a shorted capacitor of polar (Pca21) Hf0.5Zr0.5O2 (001) between Mo(110) electrodes, 8 cation planes thick, ordered alloy, bcc Mo strained to fit the film, abrupt single-domain model, polarization counted from cubic fluorite, polarized from bottom to top, with one O vacancy between cation planes 1 and 2 from the bottom, on a site that is threefold in the bulk, one per 79 Å², neutral cell, planes counted from the interface that the polarization points away from by r2SCAN+rVV10 (remark: not checked against measurements) -> g(EF) for cation layer 7 0.0081 per eV per cation, g(EF) for cation layer 8 0.15 per eV per cation
a shorted capacitor of polar (Pca21) Hf0.5Zr0.5O2 (001) between W(110) electrodes, 8 cation planes thick, ordered alloy, bcc W strained to fit the film, abrupt single-domain model, polarization counted from cubic fluorite, with Al in place of all the outermost cations and 1/2 O removed for each outermost cation at its top interface, polarized away from the top interface, planes counted from the interface that the polarization points away from by r2SCAN+rVV10 (remark: not checked against measurements) -> g(EF) for cation layer 7 0.0093 per eV per cation, g(EF) for cation layer 8 0.23 per eV per cation